BeSiP2 in R3m, No. 160 by PET-OMAD-S (machine-learned potential) → Voigt–Reuss–Hill shear modulus 58.29 GPa, VRH-averaged elastic modulus E 143.9 GPa, elastic stiffness coefficient c11 177.9 GPa, elastic stiffness coefficient c12 59.25 GPa, elastic stiffness coefficient c13 38.36 GPa, elastic stiffness coefficient c33 185.0 GPa
SrPbO3 (strontium plumbate) in Imma, No. 74 by r2SCAN meta-GGA → Voigt–Reuss–Hill shear modulus 47.99 GPa, VRH-averaged elastic modulus E 127.3 GPa, Voigt-Reuss-Hill Poisson ratio ν_VRH 0.327, isotropic aggregate V_P 4.943 km s⁻¹, polycrystalline shear wave velocity 2.508 km s⁻¹, Debye temperature derived from elastic moduli 339.9 K
Zn2SO in P-4m2, No. 115 by PBEsol+D3 → Voigt–Reuss–Hill shear modulus 34.86 GPa, VRH-averaged elastic modulus E 93.40 GPa, mixing energy relative to ZnO and ZnS in the F-43m structure 93.38 meV/atom, Voigt-Reuss-Hill Poisson ratio ν_VRH 0.340, isotropic aggregate V_P 5.378 km s⁻¹, polycrystalline shear wave velocity 2.650 km s⁻¹
CoPdPt2Ge2Si2 in I4mm, No. 107 by MACE-MPA-0 (machine-learned potential) → Voigt–Reuss–Hill shear modulus 49.33 GPa, VRH-averaged elastic modulus E 134.5 GPa, largest normal-mode wavenumber at the simulation cell's Brillouin-zone center 341.1 cm^-1, mixing energy relative to PdPtGeSi and CoPtGeSi in the P4mm structure 8.413 meV/atom
ScInN2 in P3m1 by MACE-MPA-0 (machine-learned potential) → Voigt–Reuss–Hill shear modulus 44.59 GPa, VRH-averaged elastic modulus E 117.9 GPa, elastic stiffness coefficient c11 187.0 GPa, elastic stiffness coefficient c12 96.33 GPa, elastic stiffness coefficient c13 73.42 GPa, elastic stiffness coefficient c33 146.7 GPa
Hg7SeSTe5 in Cm, No. 8 by Stillinger-Weber (force field) → Voigt–Reuss–Hill shear modulus 15.70 GPa, VRH-averaged elastic modulus E 42.31 GPa, largest normal-mode wavenumber at the simulation cell's Brillouin-zone center 322.0 cm^-1, mixing energy relative to Hg7S2Te5 and Hg7Se2Te5 in the Cm structure 0.253 meV/atom, Voigt-Reuss-Hill Poisson ratio ν_VRH 0.348, isotropic aggregate V_P 2.880 km s⁻¹
Sn5Si3 in P-43m, No. 215 by DFT-LDA → Voigt–Reuss–Hill shear modulus 38.26 GPa, VRH-averaged elastic modulus E 94.62 GPa, largest normal-mode wavenumber at the simulation cell's Brillouin-zone center 342.4 cm^-1, mixing energy relative to Si and Sn in the Fd-3m structure 130.0 meV/atom
In2AlGaO6 in Cm, No. 8 by DFT (PBEsol) → Voigt–Reuss–Hill shear modulus 49.89 GPa, VRH-averaged elastic modulus E 135.9 GPa, largest normal-mode wavenumber at the simulation cell's Brillouin-zone center 747.3 cm^-1, mixing energy relative to InGaO3 and InAlO3 in the Cm structure -10.50 meV/atom